First-principles data

Calculations on GaPSSe3 (space group P1, triclinic) with PET-MAD-S 1.6 (machine-learned potential) yield a cell volume per atom of 25.8 Å³ per atom.

Calculations on titanium monoarsenide (TiAs) (space group P63/mmc, hexagonal) (under 5 GPa pressure) with LAK yield a cell volume per atom of 17.1 Å³ per atom.